Computed values

[ωB97M-V//ωB97X-D3(BJ)] the gas-phase reaction Hf(CH3O)(MeCp)2(CH3) + cyclo[NHSiH2NHSiH2] → Hf(cyclo[NSiH2NHSiH2])(CH3O)(MeCp)(CH3) + MeCpH, second reactant: a molecular model of a silazane ring of two Si; surface modeled: silicon nitride; MeCpH: 1-methylcyclopentadiene (remark: not checked against measurements; a structure keeps a stray imaginary mode): activation enthalpy at 298 K (from separated reactants, singlet path) = 110.4 kJ/mol
[CCSD(T)//PBE0-D3(BJ)] gas-phase reaction PH2(tBu) → PH3 + Me2C=CH2 (remark: not checked against measurements): activation enthalpy at 298 K (one step) = 274.1 kJ/mol
[r²SCAN-D4//PBE0-D3(BJ)] gas-phase reaction BCl2(NEtMe) → BCl2(NHMe) + C2H4 (remark: not checked against measurements): activation enthalpy at 298 K (one step) = 318.2 kJ/mol
[CCSD(T)//ωB97X-D3(BJ)] gas-phase formation of Ni(CH2CHCH2)(SiH3) and CH3CHCH2 from Ni(CH2CHCH2)2 and SiH4 by silylation (remark: not checked against measurements; the saddle lies below the separated products; a large T1 diagnostic; its basis overbinds saddles with such heavy atoms, so the barrier is probably too low): activation enthalpy at 298 K (from separated reactants, singlet path) = 54.4 kJ/mol
[CCSD(T)//ωB97X-D3(BJ)] the gas-phase addition MoO2I2 + CH3OH → MoO(CH3O)(OH)I2 (remark: not checked against measurements; its basis overbinds saddles with such heavy atoms, so the barrier is probably too low): activation enthalpy at 298 K (from separated reactants, singlet path) = 72.2 kJ/mol
[r²SCAN-D4//ωB97X-D3(BJ) (ωB97X-V for some structures)] gas-phase reaction MoCl5 + SiH3NHSiH3 → Mo(N(SiH3)2)Cl4 + HCl, second reactant: a molecular model of an imide bridge; surface modeled: silicon nitride (remark: not checked against measurements): activation enthalpy at 298 K (from separated reactants, doublet path) = 22.7 kJ/mol
[PW6B95-D3(BJ)//ωB97X-D3(BJ)] the gas-phase reaction Si(CH3)3(N(CH3)2) + SiH(OSiH3)3 → SiH(CH3)3 + Si(OSiH3)3(N(CH3)2), second reactant: a molecular model of a hydride; surface modeled: silica (remark: not checked against measurements): activation enthalpy at 298 K (from separated reactants, singlet path) = 88.6 kJ/mol
[PW6B95-D3(BJ)//ωB97X-D3(BJ)] bimolecular gas-phase exchange Co(CH2CHCH2)(CO)3 + SiH2Cl2 → CoCl(CO)3 + SiH2ClCH2CHCH2 (remark: not checked against measurements): activation enthalpy at 298 K (from separated reactants, triplet path) = 103.1 kJ/mol